At the PBEsol ΔSCF on r²SCAN geometries level, a substitutional B impurity at the Ga site complexed with a substitutional Cd impurity at the Ga site in GaN (charge -1, atom: Cd with 4 N at 2.19 to 2.21 Å, part of the defect) (remark: such values missed their lab check, which had only other elements) shows a Cd 3d core-level binding energy shift relative to substitutional Cd on the Ga site in charge state -1 of 0.08 eV.